First-principles data

gamma-Si3N4 (space group Fd-3m) by DFT (PBE) (remark: doubtful: it includes the strain energy of another functional's geometry) → total-energy difference E − E_P63/m 79.95 meV/atom